{"compound": "hexagonal Hf2TaWC4", "space_group": "#194", "method": "DFT-r2SCAN", "net magnetic moment [μB per atom]": 0.00}
{"compound": "luzonite-type InGa3N4", "method": "DFT-r2SCAN", "net magnetic moment [μB per atom]": 0.00}
{"compound": "Li6LaSb2As", "space_group": "R3m", "method": "r2SCAN+rVV10", "net magnetic moment [μB per atom]": 0.00}
{"compound": "orthorhombic CuMoO4", "space_group": "#74", "method": "r2SCAN+U+rVV10", "net magnetic moment [μB per atom]": 0.00}
{"compound": "cubic Hf4Ge3", "space_group": "#220", "method": "DFT-r2SCAN", "net magnetic moment [μB per atom]": 0.00}
{"compound": "rhombohedral Zn2Rh3O8", "space_group": "#166", "method": "DFT-r2SCAN", "net magnetic moment [μB per atom]": 0.00}
{"compound": "tetragonal NaLiZnGeO4", "space_group": "#82", "method": "r2SCAN+rVV10", "net magnetic moment [μB per atom]": 0.00}
{"compound": "Co18Ni14IrCu11", "space_group": "R3m", "method": "DFT-r2SCAN", "remark": "the magnetic order is undecided", "net magnetic moment [μB per atom]": 0.97}
{"compound": "orthorhombic CoMn3MoN5", "space_group": "#36", "method": "DFT-r2SCAN", "net magnetic moment [μB per atom]": 0.00}
{"compound": "monoclinic Tl2HfF6", "space_group": "#12", "method": "DFT-r2SCAN", "net magnetic moment [μB per atom]": 0.00}
{"compound": "orthorhombic CuSiAsTe", "space_group": "#31", "method": "DFT-r2SCAN", "net magnetic moment [μB per atom]": 0.00}
{"compound": "trigonal MgGaS2Cl", "space_group": "#164", "method": "DFT-r2SCAN", "net magnetic moment [μB per atom]": 0.00}